DFT results

formula, system, functional, W–F bond length [Å], min. bond length (W-OH) [Å], longest W–O(hydroxo) distance [Å], shortest W–OH2 bond length [Å], longest W–water bond distance [Å]
aqueous [WF(OH)3(H2O)2], "distorted octahedral, triplet", B3LYP-D4/C-PCM with no outer waters, 2.006, 1.943, 1.981, 2.198, 2.299